Computed values

vdW-DF-cx run on SrCaMg₄O₆ in C2, #5 finished: mh* (harmonic average over directions) = 0.970 m_0
DFT-HSE06 run on Sc₄GeS₃ in I4/mmm, #139 finished: D(E) averaged from about 0.2 eV below to about 0.2 eV above EF = 0.301 states/eV per atom
DFT-HSE06 run on (112̄0) ordered HfAs₀.₅P₀.₅ surface in R3m, #160, 7.3 Å film finished: D(E) averaged from about 0.2 eV below to about 0.2 eV above EF = 0.329 states/eV per atom
DFT-r2SCAN run on (110) Mn₂Fe₃Pt₂Ni₃ surface in P4mm, #99, 5.5 Å film (remark: not the ground state) finished: mean nearest-neighbour distance = 2.498 angstrom, slab thickness d between the centres of the outermost atoms = 4.360 angstrom, closest atom–atom distance = 2.314 angstrom